Calculated properties

| compound | system | functional | remark | E<sub>a</sub> from the adsorbed reactant [eV] |
|---|---|---|---|---|
| RhCl(CO)<sub>2</sub>(a) → RhCl(CO)(a) + CO(a) on boron-precovered rhodium (211) at 10.3 B nm⁻² | 1.07 nm² cell | r2SCAN+rVV10//rev-vdW-DF2 | the same calculation in rev-vdW-DF2 missed its lab check on clean surfaces' barriers; it may split as it lands; the slab's lower magnetic state isn't used | 0.18 |
| reaction Ir(EtCp)(chd)* → Ir(EtCp)* + chd* on Ir(111) precovered with 7.4 O per nm² | 1.61 nm² cell, chd: 1,3-cyclohexadiene | optB88-vdW//rev-vdW-DF2 | the same calculation in rev-vdW-DF2 missed its lab check on clean surfaces' barriers; includes a transfer of charge that depends on the cell, and is probably overstated; an adsorbed state may be short-lived; DFT didn't follow the whole path | 1.15 |
| CpRu(CO)2Et* → CpRu(CO)2(C2H4)* + H* on Ru(0001) with 7.5 CO per nm² preadsorbed | 1.59 nm² cell | RPBE//rev-vdW-DF2 | the reactant is unbound in this method, so this means little | 1.31 |
| H<sub>2</sub>O<sub>2</sub>(a) → OOH(a) + H(a) on the Mo(110) surface with a preadsorbed oxygen density of 10.7 atoms/nm² | 1.12 nm² cell | rev-vdW-DF2 | this method missed its lab check on clean surfaces' barriers; an adsorbed state may be short-lived; the layer has a lower arrangement that the search missed; only an estimate, as no saddle converged | 0.88 |